Simulation summary

1. aqueous [Pd(NH3)(OH)(H2O)2]⁺, square planar, singlet: ωB97M-V/SMD//B3LYP-D4 with no outer waters IAO charge on Pd 0.95 e, intrinsic atomic orbital charge on the ammonia ligand 0.31 e, mean IAO partial charge on the H₂O ligands 0.16 e, partial charge on the hydroxide ligand from intrinsic atomic orbital analysis -0.59 e, charge of the most positive hydrogen atom in the intrinsic atomic orbital basis 0.445 e